First-principles data

Compound; Symmetry; Functional; Heat of formation [eV/atom]
thallium(I) metavanadate; Pbcm, #57; DFT-PBEsol; -1.94
BaGd2CoO5; Immm, #71; r²SCAN+U; -3.07